First-principles data

We ran LAK on r2SCAN geometries on an O atom (bonded to 2 Ga and 1 Zn; 3.02 Å from the defect) at an O vacancy holding one H (charge +1; as H on metal; the missing O was bonded to 3 Ga; nearest metals Ga at 1.7 Å, Ga at 2.7 Å, Zn at 3.2 Å, Ga at 3.3 Å and Zn at 3.5 Å) in In-Ga-Zn oxide (amorphous, 1:2:1 metal atomic ratio) (remark: such values missed their lab check; a learned potential made the glass; the sign means little, as η is near 1) and found that its NQCC C_Q for ¹⁷O is -2.60 MHz.

We ran HSE06 on r2SCAN geometries on an O atom (bonded to 2 In, 1 Ga and 1 Zn; 3.74 Å from the defect) at an O vacancy (charge +2; the missing O was bonded to 1 In, 1 Ga and 2 Zn; nearest metals Ga at 2.0 Å, Zn at 2.1 Å, Zn at 2.2 Å, In at 2.4 Å and Ga at 3.5 Å) in non-crystalline InGaZnO$_{4}$ (remark: such values missed their lab check; a learned potential made the glass) and found that its NQCC C_Q for ¹⁷O is 2.41 MHz.

When an O atom (bonded to 1 In and 2 Ga at 1.81 to 2.23 Å) in amorphous In-Ga-Zn oxide (In:Ga:Zn = 2:2:1) (defect-free, quenched sample 8) is calculated with LAK on r2SCAN geometries (remark: such values missed their lab check; a learned potential made the glass), the NQCC C_Q for ¹⁷O is -4.69 MHz.

We ran LAK on r2SCAN geometries on an O atom (bonded to 1 In and 3 Zn; 3.26 Å from the defect) at an O vacancy (charge +2; the missing O was bonded to 2 In and 2 Zn; nearest metals Zn at 2.0 Å, Zn at 2.4 Å, In at 2.4 Å, In at 2.7 Å and Zn at 3.0 Å) in amorphous In-Ga-Zn oxide (In:Ga:Zn = 5:1:6) (remark: such values missed their lab check; a learned potential made the glass) and found that its NQCC C_Q for ¹⁷O is -2.63 MHz.